First-principles data

* CuH(21-30) surface (space group P6<sub>3</sub>mc, no. 186), outermost layer CuH, subsurface CuH: r²SCAN height of occupied surface states above the valence-band maximum (VBM) 0.12 eV, isotropic part of the surface stress tensor (positive for tension) 0.3 N/m